Computed values

Within PBEsol, a neutral missing P atom (site 3 of 4) in InGa<sub>3</sub>Al<sub>2</sub>P<sub>6</sub> (Pmm2) (24-atom cell) is found to have an avg. 1NN radial relaxation around the defect (+ outward, − inward) of -0.203 Å and a greatest distance moved by any host atom of 0.353 Å.
Within PBE, a neutral missing Hf atom in Zn<sub>2</sub>HfSnO<sub>6</sub> (R3) (40-atom cell) is found to have an avg. 1NN radial relaxation around the defect (+ outward, − inward) of 0.172 Å and a greatest distance moved by any host atom of 0.498 Å.
A neutral missing Se atom in ordered Ge<sub>0.5</sub>Sn<sub>0.5</sub>S<sub>0.5</sub>Se<sub>0.5</sub> (R3m) (28-atom cell) was studied in PBEsol, where its avg. 1NN radial relaxation around the defect (+ outward, − inward) equals -0.009 Å and its greatest distance moved by any host atom equals 0.436 Å.
A neutral missing Ti atom in L21 TiAlRu<sub>2</sub> (32-atom cell) was studied in PBEsol, where its avg. 1NN radial relaxation around the defect (+ outward, − inward) equals -0.064 Å and its greatest distance moved by any host atom equals 0.064 Å.
A neutral missing Co atom in B20 CoGe (32-atom cell) was studied in PBEsol (remark: doubtful: the result may have an error that comes from the set-up or the analysis), where its avg. 1NN radial relaxation around the defect (+ outward, − inward) equals -0.037 Å.
A neutral missing Te atom (site 1 of 2) in ordered SnSSe<sub>0.5</sub>Te<sub>0.5</sub> (P1) (24-atom cell) was studied in rVV10, where its avg. 1NN radial relaxation around the defect (+ outward, − inward) equals 0.004 Å and its greatest distance moved by any host atom equals 0.484 Å.
Within PBE, a neutral As-on-Al antisite in CuAu-ordered InAlAs2 (P-4m2) (under +2% of biaxial strain in the (001) plane, 32-atom cell) is found to have an avg. 1NN radial relaxation around the defect (+ outward, − inward) of 0.132 Å and a greatest distance moved by any host atom of 0.133 Å.
Within PBE, a neutral missing Ga atom (site 2 of 3) in ordered Ga<sub>0.375</sub>Al<sub>0.625</sub>P<sub>0.5</sub>Sb<sub>0.5</sub> (R3m) (48-atom cell) is found to have an avg. 1NN radial relaxation around the defect (+ outward, − inward) of -0.348 Å and a greatest distance moved by any host atom of 0.427 Å.
A neutral Zn vacancy in ZnPb (Pm-3m) (32-atom cell) was studied in PBE, where its avg. 1NN radial relaxation around the defect (+ outward, − inward) equals -0.012 Å and its greatest distance moved by any host atom equals 0.057 Å.
A neutral Ga vacancy in Mo2GaC MAX phase (P63/mmc) (32-atom cell) was studied in r²SCAN, where its avg. 1NN radial relaxation around the defect (+ outward, − inward) equals 0.002 Å and its greatest distance moved by any host atom equals 0.044 Å.
Within PBE, neutral Ge on the Si site (site 2 of 6) in ordered Si<sub>0.5</sub>Ge<sub>0.5</sub> (P1) (36-atom cell) is found to have an avg. 1NN radial relaxation around the defect (+ outward, − inward) of 0.044 Å and a greatest distance moved by any host atom of 0.045 Å.
Neutral Al on the In site (site 3 of 4) in ordered In<sub>0.8</sub>Al<sub>0.2</sub>As<sub>0.2</sub>P<sub>0.8</sub> (Cm) (30-atom cell) was studied in r²SCAN, where its avg. 1NN radial relaxation around the defect (+ outward, − inward) equals -0.144 Å and its greatest distance moved by any host atom equals 0.170 Å.
Within PBEsol, a neutral missing Au atom in Hf<sub>2</sub>Au (I4/mmm) (under -0.75% of biaxial strain in the (001) plane, 27-atom cell) is found to have an avg. 1NN radial relaxation around the defect (+ outward, − inward) of -0.014 Å and a greatest distance moved by any host atom of 0.046 Å.
Within PBE, a neutral missing O atom in rutile-type CrO<sub>2</sub> (24-atom cell) is found to have an avg. 1NN radial relaxation around the defect (+ outward, − inward) of 0.204 Å and a greatest distance moved by any host atom of 0.301 Å.
A neutral missing Ge atom (next to 1 Ge and 3 Si) in Ge<sub>2</sub>Si (P3m1) (24-atom cell) was studied in r²SCAN, where its avg. 1NN radial relaxation around the defect (+ outward, − inward) equals -0.612 Å.
Within PBE+D3(BJ), a neutral missing S atom (next to 3 Nb) in NbWS<sub>2</sub>Se<sub>2</sub> (P3m1) (24-atom cell) is found to have an avg. 1NN radial relaxation around the defect (+ outward, − inward) of 0.139 Å and a greatest distance moved by any host atom of 0.210 Å.
Within PBEsol, a neutral missing O atom (site 4 of 4) in MgZn<sub>5</sub>O<sub>6</sub> (R3) (24-atom cell) is found to have an avg. 1NN radial relaxation around the defect (+ outward, − inward) of -0.204 Å and a greatest distance moved by any host atom of 0.268 Å.
A neutral missing Nb atom in NbP (I4<sub>1</sub>md) (36-atom cell) was studied in r²SCAN, where its avg. 1NN radial relaxation around the defect (+ outward, − inward) equals -0.007 Å and its greatest distance moved by any host atom equals 0.061 Å.
A neutral missing Si atom in alpha-ThSi<sub>2</sub> (30-atom cell) was studied in r²SCAN, where its avg. 1NN radial relaxation around the defect (+ outward, − inward) equals -0.151 Å and its greatest distance moved by any host atom equals 0.166 Å.
A neutral Ge vacancy in rutile GeO2 (P42/mnm) (24-atom cell) was studied in r²SCAN, where its avg. 1NN radial relaxation around the defect (+ outward, − inward) equals 0.075 Å and its greatest distance moved by any host atom equals 0.084 Å.
A neutral missing As atom (site 1 of 5) in In<sub>2</sub>Ga<sub>4</sub>As<sub>5</sub>Sb (P3m1) (36-atom cell) was studied in r²SCAN, where its avg. 1NN radial relaxation around the defect (+ outward, − inward) equals -0.235 Å and its greatest distance moved by any host atom equals 0.525 Å.
Within PBE, a neutral missing In atom in Ag<sub>6</sub>InSn (P4/mmm) (32-atom cell) is found to have an avg. 1NN radial relaxation around the defect (+ outward, − inward) of -0.045 Å and a greatest distance moved by any host atom of 0.139 Å.
A neutral missing Se atom (site 4 of 4) in TaW<sub>3</sub>Se<sub>8</sub> (Pmm2) (24-atom cell) was studied in PBE+D3(BJ), where its avg. 1NN radial relaxation around the defect (+ outward, − inward) equals -0.070 Å and its greatest distance moved by any host atom equals 0.094 Å.
Within PBEsol, neutral Ge on the Si site (site 4 of 6) in Si<sub>2</sub>CGe (Cm) (36-atom cell) is found to have an avg. 1NN radial relaxation around the defect (+ outward, − inward) of 0.047 Å and a greatest distance moved by any host atom of 0.103 Å.
A neutral missing Sb atom (next to 3 N) in Sb<sub>2</sub>AsNF (C2/m) (30-atom cell) was studied in PBE, where its avg. 1NN radial relaxation around the defect (+ outward, − inward) equals 0.617 Å and its greatest distance moved by any host atom equals 1.812 Å.
Within PBE, a neutral lattice vacancy (site 1 of 2) in Mg (R-3m) (27-atom cell) is found to have an avg. 1NN radial relaxation around the defect (+ outward, − inward) of -0.025 Å and a greatest distance moved by any host atom of 0.032 Å.
A neutral Te vacancy (site 2 of 2) in TeSe (C2) (36-atom cell) was studied in PBE, where its avg. 1NN radial relaxation around the defect (+ outward, − inward) equals 0.096 Å and its greatest distance moved by any host atom equals 0.944 Å.
A neutral missing La atom (site 2 of 2) in bixbyite La<sub>2</sub>O<sub>3</sub> (40-atom cell) was studied in r²SCAN, where its avg. 1NN radial relaxation around the defect (+ outward, − inward) equals 0.490 Å and its greatest distance moved by any host atom equals 0.508 Å.
A neutral Al vacancy in CuPt-ordered GaAlAs2 (R3m) (28-atom cell) was studied in PBEsol, where its avg. 1NN radial relaxation around the defect (+ outward, − inward) equals -0.271 Å and its greatest distance moved by any host atom equals 0.277 Å.
Within PBE+D3(BJ), neutral Sb on the Bi site (site 2 of 4) in Bi<sub>2</sub>SbTe<sub>3</sub> (P3m1) (36-atom cell) is found to have an avg. 1NN radial relaxation around the defect (+ outward, − inward) of -0.050 Å and a greatest distance moved by any host atom of 0.058 Å.
A neutral missing Ti atom in cubic Laves phase TiCo<sub>2</sub> (24-atom cell) was studied in PBEsol, where its avg. 1NN radial relaxation around the defect (+ outward, − inward) equals -0.036 Å and its greatest distance moved by any host atom equals 0.253 Å.
Within PBEsol, a neutral missing Mg atom in antifluorite Mg<sub>2</sub>Sn (Fm-3m) (24-atom cell) is found to have an avg. 1NN radial relaxation around the defect (+ outward, − inward) of -0.030 Å and a greatest distance moved by any host atom of 0.059 Å.